DFT results

With r2SCAN+rVV10, we obtain for Cs₄HBr₂Cl [P2/m, monoclinic] a minimum cesium–hydrogen bond distance d_min of 3.32 Å, a minimum cesium–chlorine bond distance d_min of 3.43 Å and a minimum cesium–bromine bond distance d_min of 3.54 Å.
Calculations on Ba₂Bi₃ [Immm, orthorhombic] with r2SCAN+rVV10 yield a Bi–Bi nearest-neighbor distance of 3.23 Å and a minimum barium–bismuth bond distance d_min of 3.66 Å.
With r²SCAN, we obtain for CeTcH4 [Ama2] a minimum technetium–hydrogen bond distance d_min of 1.72 Å and a minimum cerium–hydrogen bond distance d_min of 2.43 Å.
Calculations on Sr₄Mg [I4/m, tetragonal] with r²SCAN yield a minimum strontium–magnesium bond distance d_min of 3.66 Å.